1. K2NiF4-type Ca2GeO4 (I4/mmm), -1.5% biaxial strain in the (001) plane: revTPSS mean electron effective mass 0.41 m_e
2. KCuS (#63): HSE theoretical band gap 1.7 eV
3. urea phase IV (CH4N2O), at a pressure of 2 GPa: PBEsol+D3 theoretical band gap 4.9 eV
4. Ga2AlAs2Sb (P3m1): GGA-PBEsol volume 25 Å³/atom